DFT results

formula  symmetry  system  theory  remark  result
YMnAu4 intermetallic  -  film, in (110) orientation,, ca. 8 Å thick, outermost gold exchanged for silver  AM05  -  electron work function 3.69 eV
scandium rhodium cobalt germanide Sc3RhCo2Ge3  Amm2  (0 1 0) face, 11.0-Å-thick slab  HSE  -  calculated energy band gap 0.00 eV
lithium strontium silver phosphide Li2SrAg2P2  R-3m  -  r²SCAN  -  enthalpy of formation -0.72 eV/atom
cubic Laves phase TaCo2  -  Ir atom occupying a Co lattice site, substitution level 1/16  HSE  doubtful: the cell isn't fully relaxed  substitution energy -1.68 eV
ordered PbS0.5Se0.5  Cm  -  r²SCAN  -  lattice constant a 14.26 angstrom; lattice constant b 4.295 angstrom; c lattice constant 12.19 angstrom
CsMnCl3  Pm-3m  Fe substituting for Mn, 1 in 8  GGA-PBEsol  -  total spin magnetic moment of the cell 1 Bohr magnetons; maximum local spin moment 4.330 Bohr magnetons
Ti2Mo2SeTe7  P3m1  Bi atom occupying a Te lattice site (site 2 of 7), substitution level 1/21  r2SCAN+rVV10  -  near-Fermi-level density of states (DOS, window half-width ≈ 0.4 eV) 0.374 states/eV per atom
rubidium bismuth bromide RbBi2Br7  P-1  -  HSE  -  calculated direct band gap 3.780 eV
ordered In0.25Ga0.75  P4mm  Cd atom occupying an In lattice site, substitution level 1/8  vdW-DF-cx  doubtful  near-Fermi-level density of states (DOS, window half-width ≈ 0.4 eV) 0.381 states/eV per atom
FrVTe2  C2/c  -  HSE  -  calculated energy band gap 0.59 eV
tantalum cobalt nickel silicide TaCo2NiSi5  P3m1  -  HSE  -  near-Fermi-level density of states (DOS, window half-width ≈ 0.2 eV) 0.157 states/eV per atom
Nb2Mo3 intermetallic  P4/mmm  (1 1 0) face, 4.5-Å-thick slab  HSE  -  electron work function 4.42 eV